At the rev-vdW-DF2 with HSE06 band edges level, Si on Te's site in BiSbTe3 [P2/m] (an ordered alloy, on the 2n site with 1 Sb + 2 Bi neighbours at a mean 3.04 Å, with the pure elements as reservoirs) (remark: an unsure finite-size correction; not checked against measurements) shows a formation energy ΔEf with the Fermi level at the center of the bandgap of 1.71 eV and an equilibrium charge state for a mid-gap Fermi level of -2 e. At the r²SCAN with HSE06 band edges level, Re on Pb's site in PbZrO3 [Pbam] (on the 4h site with 8 O neighbours at a mean 2.73 Å, with the pure elements as reservoirs) (remark: not checked against measurements) shows a formation energy ΔEf with the Fermi level at the center of the bandgap of 2.29 eV and an equilibrium charge state for a mid-gap Fermi level of 3 e. According to rev-vdW-DF2 with HSE06 band edges, ruthenium on the aluminum site (Ru_Al) in luzonite-type AlGa3As4 (ordered alloy, chemical potentials referenced to the elemental phases) (remark: not checked against measurements) has a formation energy ΔEf with the Fermi level at the center of the bandgap of 2.62 eV and an equilibrium charge state for a mid-gap Fermi level of 1 e. At the rev-vdW-DF2 with HSE06 band edges level, interstitial hydrogen (H_i) in cubic indium aluminum phosphide InAl3P4 [No. 215] (ordered alloy, chemical potentials referenced to the elemental phases) (remark: a lower state may be missing; not checked against measurements) shows a formation energy ΔEf with the Fermi level at the center of the bandgap of 1.34 eV and an equilibrium charge state for a mid-gap Fermi level of 1 e. At the rev-vdW-DF2 with HSE06 band edges level, tungsten on the magnesium site (W_Mg) in cubic magnesium cadmium telluride Mg3CdTe4 [No. 215] (ordered alloy, chemical potentials referenced to the elemental phases) (remark: not checked against measurements) shows a formation energy ΔEf with the Fermi level at the center of the bandgap of 5.62 eV and an equilibrium charge state for a mid-gap Fermi level of 1 e. At the HSE06 level, interstitial H in MgZnO2 [Pmc21] (an ordered alloy, with the pure elements as reservoirs) (remark: a lower state may be missing; not checked against measurements) shows a formation energy ΔEf with the Fermi level at the center of the bandgap of -0.21 eV, an equilibrium charge state for a mid-gap Fermi level of 1 e and an energy of formation for net charge +1 with the electron chemical potential at the VBM of -2.14 eV. According to rev-vdW-DF2 with HSE06 band edges, vanadium on the aluminum site in monoclinic scandium aluminum nitride ScAl7N8 [No. 8] (ordered alloy, Wyckoff position 2a, coordinated by 4 N at an average distance of 1.91 Å, chemical potentials referenced to the elemental phases) (remark: not checked against measurements) has a formation energy ΔEf with the Fermi level at the center of the bandgap of 1.98 eV and an equilibrium charge state for a mid-gap Fermi level of 1 e. According to rev-vdW-DF2 with HSE06 band edges, gadolinium on the aluminum site (Gd_Al) in tetragonal gallium aluminum antimonide GaAlSb2 [No. 115] (ordered alloy, chemical potentials referenced to the elemental phases) (remark: the guest's 4f shell is frozen; not checked against measurements) has a formation energy ΔEf with the Fermi level at the center of the bandgap of 0.16 eV and an equilibrium charge state for a mid-gap Fermi level of 0.00 e. According to r²SCAN with HSE06 band edges, phosphorus on the oxygen site (P_O) in zircon (ZrSiO4) (using elemental reference phases for the atomic chemical potentials) (remark: not checked against measurements) has a formation energy ΔEf with the Fermi level at the center of the bandgap of 8.68 eV and an equilibrium charge state for a mid-gap Fermi level of 1 e. According to HSE06, Sc on Mg's site in MgZnSe2 [P-4m2] (an ordered alloy, with the pure elements as reservoirs) (remark: a lower state may be missing; a hybrid suits this metal reservoir poorly; not checked against measurements) has a formation energy ΔEf with the Fermi level at the center of the bandgap of -0.85 eV, an equilibrium charge state for a mid-gap Fermi level of 1 e and an energy of formation for net charge +1 with the electron chemical potential at the VBM of -2.32 eV. According to HSE06, interstitial sodium (Na_i) in cubic Al4Sb3As [No. 215] (ordered alloy, chemical potentials referenced to the elemental phases) (remark: a lower state may be missing; not checked against measurements) has a formation energy ΔEf with the Fermi level at the center of the bandgap of 0.10 eV, an equilibrium charge state for a mid-gap Fermi level of 1 e and an energy of formation for net charge +1 with the electron chemical potential at the VBM of -0.61 eV. At the HSE06 level, interstitial zinc (Zn_i) in cubic diamond (C) (using elemental reference phases for the atomic chemical potentials) (remark: a lower state may be missing; not checked against measurements) shows a formation energy ΔEf with the Fermi level at the center of the bandgap of 18.96 eV, an equilibrium charge state for a mid-gap Fermi level of 0.00 e, an energy of formation for net charge +2 with the electron chemical potential at the VBM of 16.04 eV, an energy of formation for net charge 0 with the electron chemical potential at the VBM of 18.96 eV and an energy of formation for net charge -2 with the electron chemical potential at the VBM of 26.53 eV.